First-principles data

According to DD-PBE0 on HSE06 geometries, carbon at the aluminum position neighboring zinc at the aluminum position in α-Al2O3 (#167) (charge -1, spin 1/2, about C1 symmetry, nucleus: Al with 6 O at 1.75 to 2.12 Å, 3.09 Å from the atom with the most spin) (remark: the isotropic part lacks core polarization) has a ²⁷Al isotropic hyperfine coupling constant of 15.4 MHz and an axial part b of the aluminum-27 hyperfine interaction (A∥ = A_iso + 2b) of 1.49 MHz.
According to PBEsol on HSE06 geometries, osmium at the aluminum position in wurtzite AlN (charge +3, spin 1, about C3v symmetry, nucleus: Al with 4 N at 1.85 to 2.00 Å, 3.21 Å from the atom with the most spin, mean of 6 alike) (remark: the isotropic part lacks core polarization) has a ²⁷Al isotropic hyperfine coupling constant of 7.15 MHz and an axial part b of the aluminum-27 hyperfine interaction (A∥ = A_iso + 2b) of 1.43 MHz.